Computed values

Q: What does r²SCAN give for Ba5Rh2Zn5 [C2/m]?
A: The spectral extent of optical hyperbolicity is 0.00 eV and the avg. Im ε_inter for λ from 800 to 2500 nm is 30.

Q: What does r²SCAN give for Hf2Pd2Ag2InAl [P-4m2]?
A: The calculated band-gap energy is 0.00 eV.

Q: What does r²SCAN+U give for UCsF5 [Imma]?
A: The U-site μ_spin magnitude (incl. SOC) is 1.55 μ_B.

Task: estimate the r²SCAN+rVV10 result for CaLi2GeCl6 [C2/c].
Answer: E_form -1.94 eV per atom